{"formula": "Si: silicon with 1 As and 1 B added, and 1 Si removed, in charge state −1, structure 458d4e", "xc": "DFT-r2SCAN", "energy relative to the starting structure [eV]": -1.04}